Computed values

α-MoO3 (Pnma), interstitial W by DD-RSH-CAM -> d_min(W–O), q = +6 1.82 angstrom, d_min(W–O), q = +5 1.78 angstrom, d_min(W–O), q = +4 1.75 angstrom, d_min(W–O), q = +3 1.75 angstrom, d_min(W–O), q = +2 1.73 angstrom, d_min(W–O), q = 0 1.81 angstrom